Calculated properties

| Compound | Space group | Method | Result |
|---|---|---|---|
| Sr2PdCmO6 | P2_1/c | DFT-r2SCAN | average net Bader charge per Sr atom 1.63 e; average net Bader charge per Pd atom 1.49 e; mean net Bader charge per curium atom 2.22 e; average net Bader charge per O atom -1.16 e |
| K3 La1 O6 Sb2 | P-3m1 | DFT-r2SCAN | average net Bader charge per K atom 0.84 e; average net Bader charge per La atom 2.18 e; average net Bader charge per Sb atom 1.72 e; average net Bader charge per O atom -1.36 e |
| In2 Mg3 Rh1 | Cmmm | DFT-r2SCAN | average net Bader charge per Mg atom 1.52 e; average net Bader charge per Rh atom -2.48 e; average net Bader charge per In atom -1.04 e |
| Rb1 Se4 Ta1 Tl2 | I-42m | r2SCAN+rVV10 | average net Bader charge per Rb atom 0.80 e; average net Bader charge per Tl atom 0.54 e; average net Bader charge per Ta atom 1.81 e; average net Bader charge per Se atom -0.93 e |
| As3 Ba2 Ge1 Pt4 | P-4m2 | DFT-r2SCAN | average net Bader charge per Ba atom 1.30 e; average net Bader charge per Pt atom -0.69 e; average net Bader charge per Ge atom 0.33 e; average net Bader charge per As atom -0.05 e |
| S2 Y4 Zn1 | Cmcm | DFT-r2SCAN | average net Bader charge per Y atom 1.44 e; average net Bader charge per Zn atom -2.21 e; average net Bader charge per S atom -1.77 e |
| Ga3 Gd5 | P4/ncc | DFT-r2SCAN | average net Bader charge per Gd atom 1.10 e; average net Bader charge per Ga atom -1.84 e |
| C3 Nb4 Ti2 Zn3 | C2/c | DFT-r2SCAN | average net Bader charge per Ti atom 1.49 e; average net Bader charge per Nb atom 1.28 e; average net Bader charge per Zn atom -0.73 e; average net Bader charge per C atom -1.96 e |
| Mn1 S6 Y3 | Cmc2_1 | DFT-r2SCAN | average net Bader charge per Y atom 2.04 e; average net Bader charge per Mn atom 1.26 e; average net Bader charge per S atom -1.23 e |
| As2 Ga2 Sr1 | P2/m | DFT-r2SCAN | average net Bader charge per Sr atom 1.43 e; average net Bader charge per Ga atom 0.50 e; average net Bader charge per As atom -1.22 e |
| Cl3 Ga1 Li1 | Pnma | DFT-r2SCAN | average net Bader charge per Li atom 0.92 e; average net Bader charge per Ga atom 1.16 e; average net Bader charge per Cl atom -0.69 e |
| CaRuRhSi2 | I-4m2 | DFT-r2SCAN | average net Bader charge per Ca atom 1.42 e; average net Bader charge per Ru atom -1.01 e; average net Bader charge per Rh atom -1.11 e; average net Bader charge per Si atom 0.35 e |
| EuO(OH) | P21/m | DFT-r2SCAN | average net Bader charge per Eu atom 2.09 e; average net Bader charge per O atom -1.32 e; average net Bader charge per H atom 0.55 e |
| MgNiPdZn | F-43m | DFT-r2SCAN | average net Bader charge per Mg atom 1.59 e; average net Bader charge per Ni atom -0.57 e; average net Bader charge per Pd atom -1.16 e; average net Bader charge per Zn atom 0.14 e |
| C18H14FN3O2S2 | P-1 | r2SCAN+rVV10 | average net Bader charge per C atom 0.24 e; average net Bader charge per H atom 0.08 e; average net Bader charge per O atom -1.19 e; average net Bader charge per N atom -0.93 e; average net Bader charge per S atom 0.19 e; average net Bader charge per F atom -0.70 e |
| Ca1 In1 Pd1 Pt1 | F-43m | DFT-r2SCAN | average net Bader charge per Ca atom 1.35 e; average net Bader charge per Pd atom -0.64 e; average net Bader charge per Pt atom -1.24 e; average net Bader charge per In atom 0.54 e |